SnBiSbTe4 [R3m], 2D sheet, N = 2 layers / HSE06 (remark: doubtful) / CBM depth below vacuum 4.4 eV
BiSb3S3Te3 [Cm], 2D sheet, N = 2 layers / HSE06@PBE (remark: doubtful: the step to a band edge, which was taken from another method's bands, may not hold here) / calculated direct band gap 0.613 eV
La6PbSn [P4/mmm] / PBE / density of electronic states g(E) within roughly 0.4 eV on either side of the Fermi level 1.242 states/eV per atom / shear modulus (VRH average) 21.95 GPa / isotropic Young's modulus in the Voigt–Reuss–Hill (VRH) scheme 55.96 GPa / C11 62.23 GPa / C12 31.10 GPa / C13 31.08 GPa
LiAsF6 [R-3] / HSE06@PBE / calculated largest energy gap near the Fermi level 7.545 eV / calculated HOMO-LUMO energy gap ΔE_HL 7.545 eV
MgSnSTe [R3m] / SevenNet-l3i5 (machine-learned potential) / formation energy per atom -0.7 eV atom⁻¹
La4N2S3 [Pnnm] / r²SCAN+D3(BJ) / average volume per atom 23 Å³/atom
(010) GaAl2P3 surface [Cc], slab thickness = 5.8 Å / PBE+D3(BJ) (remark: doubtful: it includes the strain energy of another functional's geometry) / surface energy σ 1.1 J/m2
(110) ordered Sc0.5Al0.5N surface [P4/mmm], slab thickness = 4.3 Å / PBE / ionization potential (IP) 3.5 eV
ordered Si0.5Ge0.5 [R-3m] / SevenNet-l3i5 (machine-learned potential) / formation energy per atom 0.0 eV atom⁻¹
NbWSi4 [Cmmm] / PBE / cell parameter a 4.603 angstrom / b-axis lattice constant 8.036 angstrom / lattice parameter c 4.603 angstrom / density ρ 7.590 g cm⁻³ / nearest-neighbor distance averaged over all atoms 2.662 angstrom / shortest interatomic distance 2.661 angstrom
CaSi2 [C2/m], Sr substituting for Ca, 1 in 12 / r²SCAN / cell parameter a 6.656 angstrom / b-axis lattice constant 3.843 angstrom / lattice parameter c 5.759 angstrom / mean dopant-site bond length (CN = 8) 3.155 angstrom / ΔV_atom/V_atom 0.972 %
Ti2ZnSn [Pmmm], neutral vacant Sn site, 32 atoms per supercell / PW91 / density of electronic states g(E) within roughly 0.4 eV on either side of the Fermi level 0.868 states/eV per atom